Simulation summary

| Compound | System | Functional | Remark | Result |
|---|---|---|---|---|
| 6.25 cat.% La + 6.25 cat.% Sc co-doped tetragonal HfO₂ (P42/nmc) with compensating O vacancies on 3.12% of O sites | stress-free, one quasi-random Hf28La2Sc2O62 cell | r²SCAN+rVV10 | the tetragonal cell is distorted, and is tetragonal only on average | density 9.880 g/cm³; effective polar phonon frequency 226 cm-1 |
| the reaction CH3CH2CH2CH* → CH3CH2CH2C* + H* on Al-terminated γ-TiAl(110) | - | rev-vdW-DF2 | not checked against measurements | reaction energy (each species adsorbed separately) -0.39 eV |